Calculated properties

According to LDA, Cd1 Cu2 O4 Sn1 (space group P-3m1, no. 164) ((11-20) plane strained biaxially by +1.6%, remaining dimensions unchanged) (remark: doubtful: the average over energy may be far from the value at the Fermi level itself, and can even change the other way) has an electronic DOS in a window of about ±0.2 eV centered on the Fermi energy of 0.562 states/eV per atom.
According to BLYP, Ba1 Mn1 Sn2 (space group I4/mmm, no. 139) has an electronic DOS in a window of about ±0.2 eV centered on the Fermi energy of 0.857 states/eV per atom and a max. atomic spin moment ms of 3.483 Bohr magnetons.
At the revPBE level, C3 Nb2 Si1 Ta2 (space group R3m, no. 160) shows an electronic DOS in a window of about ±0.2 eV centered on the Fermi energy of 0.528 states/eV per atom.
According to PBEsol, Fe1 Pt1 (space group Pm-3m, no. 221) (in the MnFe lattice) has an electronic DOS in a window of about ±0.2 eV centered on the Fermi energy of 1.265 states/eV per atom, a mean Fermi speed of 4.255 10⁵ m/s, a spin polarisation near the Fermi level of -32.90 %, a C11 of 400.5 GPa, a C12 of 677.4 GPa and a C44 of 309.9 GPa.
According to r2SCAN, Au4 Ba1 Sb2 (space group R-3m, no. 166) has an electronic DOS in a window of about ±0.2 eV centered on the Fermi energy of 0.225 states/eV per atom.
According to PBEsol, Ga1 Zn5 (space group P-6m2, no. 187) (ε_[1-100] = -1.5%, uniaxial) (remark: doubtful: the k-mesh, or the interpolation on it, may be too coarse) has an electronic DOS in a window of about ±0.2 eV centered on the Fermi energy of 0.262 states/eV per atom.
At the PBE level, Nb1 Rh2 (space group P6422, no. 181) (under 4.5 GPa pressure) shows an electronic DOS in a window of about ±0.2 eV centered on the Fermi energy of 0.904 states/eV per atom.
At the LDA level, C15 ZrMn2 (spins antiparallel between neighbouring (001) planes) shows an electronic DOS in a window of about ±0.2 eV centered on the Fermi energy of 1.525 states/eV per atom and a max. atomic spin moment ms of 0.849 Bohr magnetons.
At the AM05 level, B2 Ru1 (space group Pmmn, no. 59) (ε_[001] = +1%, uniaxial) shows an electronic DOS in a window of about ±0.2 eV centered on the Fermi energy of 0.217 states/eV per atom.
At the PBEsol level, Ir2 Ni1 Pt1 Si4 (space group Amm2, no. 38) (-1.2% biaxial strain parallel to (010)) shows an electronic DOS in a window of about ±0.2 eV centered on the Fermi energy of 0.314 states/eV per atom, a strain energy of 3.560 meV per atom and a half-trace of the in-plane stress tensor (compression negative) of -3.361 GPa.
At the PBEsol level, Au (space group I4/mmm, no. 139) shows an electronic DOS in a window of about ±0.2 eV centered on the Fermi energy of 0.288 states/eV per atom and a mean Fermi speed of 13.71 10⁵ m/s.
At the LDA level, As2 Hg2 Sr1 (space group I4/mmm, no. 139) shows an electronic DOS in a window of about ±0.2 eV centered on the Fermi energy of 0.394 states/eV per atom.
At the revTPSS level, KSrNbSbO6 (space group F-43m) shows an electronic DOS in a window of about ±0.2 eV centered on the Fermi energy of 0.161 states/eV per atom.
According to PBEsol, NiRu2 (space group P-3m1) has an electronic DOS in a window of about ±0.2 eV centered on the Fermi energy of 1.393 states/eV per atom, an orientationally averaged unscreened plasma frequency of 7.489 eV, an in-plane Drude plasma frequency of 8.053 eV, a c-axis unscreened plasma energy of 6.208 eV, a ρ0λ averaged over transport directions of 4.343 10⁻¹⁶ Ω m² and a ρλ perpendicular to the c-axis of 3.864 10⁻¹⁶ Ω m².
At the PBE level, Ag4AuCuSn2 (space group Amm2) shows an electronic DOS in a window of about ±0.2 eV centered on the Fermi energy of 0.268 states/eV per atom.
At the r²SCAN+D3(BJ) level, Al2 Li3 (space group R-3m, no. 166) ((11-20) plane strained biaxially by +3.6%, remaining dimensions unchanged) shows an electronic DOS in a window of about ±0.2 eV centered on the Fermi energy of 0.189 states/eV per atom.
At the LDA level, a freestanding sheet of Ge1 Mn1 P2 Te6 shows an electronic DOS in a window of about ±0.2 eV centered on the Fermi energy of 0.680 states/eV per atom and a max. atomic spin moment ms of 0.000 Bohr magnetons.
At the PBE level, Co2 Pt1 Si4 Ti1 (space group Pm, no. 6) (ε_[100] = -3%, uniaxial) shows an electronic DOS in a window of about ±0.2 eV centered on the Fermi energy of 0.596 states/eV per atom, a strain energy of 3.270 meV per atom and an axial stress under uniaxial loading (tensile positive) of -1.965 GPa.
According to PBEsol, Al5 Co4 Ni1 (space group P4/m, no. 83) (-2.4% biaxial strain parallel to (001)) has an electronic DOS in a window of about ±0.2 eV centered on the Fermi energy of 0.570 states/eV per atom, a spin polarisation near the Fermi level of 8.37 %, a max. atomic spin moment ms of 0.127 Bohr magnetons, a strain energy of 8.034 meV per atom and a half-trace of the in-plane stress tensor (compression negative) of -4.067 GPa.
At the PBE level, CsCl-type CoFe (under 7.5 GPa pressure) shows an electronic DOS in a window of about ±0.2 eV centered on the Fermi energy of 0.736 states/eV per atom, a spin polarisation near the Fermi level of -64.18 % and a max. atomic spin moment ms of 2.715 Bohr magnetons. When CoFe (CuZn type, Pm-3m) at ambient pressure is measured, the ordered moment is 3 μB (for Fe, ordered state).
At the LDA level, PtTe2 (space group P-3m1) (+1% biaxial strain in the (10-10) plane) shows an electronic DOS in a window of about ±0.2 eV centered on the Fermi energy of 0.439 states/eV per atom.
At the r2SCAN level, Ni1 Si1 (space group F-43m, no. 216) shows an electronic DOS in a window of about ±0.2 eV centered on the Fermi energy of 0.447 states/eV per atom and a mean Fermi speed of 9.125 10⁵ m/s.
At the PBEsol level, Hf1 Si4 Ta2 Zr1 (space group Pmm2, no. 25) (+2% biaxial strain parallel to (001)) shows an electronic DOS in a window of about ±0.2 eV centered on the Fermi energy of 0.439 states/eV per atom.
According to PBE+D3(BJ), S1 Sb1 Sc1 Te2 (space group R3m, no. 160) (remark: doubtful) has an electronic DOS in a window of about ±0.2 eV centered on the Fermi energy of 0.019 states/eV per atom.
At the r²SCAN+rVV10 level, N5 Ti2 V1 Zr2 (space group R-3m, no. 166) (-0.8% biaxial strain parallel to (0001)) shows an electronic DOS in a window of about ±0.2 eV centered on the Fermi energy of 0.438 states/eV per atom.
According to PBEsol, Cd6As3Bi (space group R-3m) has an electronic DOS in a window of about ±0.2 eV centered on the Fermi energy of 0.407 states/eV per atom.
According to PBEsol, Al6 Cu1 Ir1 (space group P-6m2, no. 187) (under 2.5 GPa pressure) has an electronic DOS in a window of about ±0.2 eV centered on the Fermi energy of 0.327 states/eV per atom.
According to r2SCAN, C1 Si1 (space group Pmma, no. 51) has an electronic DOS in a window of about ±0.2 eV centered on the Fermi energy of 0.124 states/eV per atom.
According to PBEsol, Nb1 Si4 Ta3 (space group Pmm2, no. 25) has an electronic DOS in a window of about ±0.2 eV centered on the Fermi energy of 0.369 states/eV per atom.
At the PBEsol level, HfTiCSi (space group Pmn21) (+2.4% biaxial strain in the (001) plane) shows an electronic DOS in a window of about ±0.2 eV centered on the Fermi energy of 0.389 states/eV per atom, a strain energy of 17.95 meV per atom and a half-trace of the in-plane stress tensor (compression negative) of 8.471 GPa.
At the PBE level, Ag1 Ta2 (space group Cmmm, no. 65) (in the Mo2Ag lattice) shows an electronic DOS in a window of about ±0.2 eV centered on the Fermi energy of 0.808 states/eV per atom.
According to PBE, NiCoIn (space group P63/mmc) has an electronic DOS in a window of about ±0.2 eV centered on the Fermi energy of 1.271 states/eV per atom, a spin polarisation near the Fermi level of -47.92 % and a max. atomic spin moment ms of 0.806 Bohr magnetons.